Calculated properties

BaSrHfZrO6 (F-43m) was studied in MACE-MPA-0 (machine-learned potential) (remark: doubtful: the cell and its end members may not have kept one structure), where its BaSrHf₂O₆–BaSrZr₂O₆ mixing energy (Fm-3m endmembers as reference) equals 0.424 meV per atom.